When a neutral Zn-on-Cd antisite (site 1 of 3) in ZnCd3S4 (Cm) (32-atom cell) is calculated with B3LYP, the calculated widest gap near the Fermi level is 2.637 eV and the calculated gap between filled and empty levels is 2.637 eV.
We ran DFT-r2SCAN on Cu substituting for Mn in MnHgSe2 (Cm) (1 in 8) (remark: doubtful: the moment doesn't fit the electron count, so bands are partly filled on this k-mesh) and found that its calculated widest gap near the Fermi level is 0.338 eV and its calculated gap between filled and empty levels is 0.000 eV.